Formula  System  Theory  Remark  VDE of the anion [eV]
gaseous SiF3Cl  name: chlorotrifluorosilane  r²SCAN-D4//ωB97X-D3(BJ)  not checked against measurements  2.71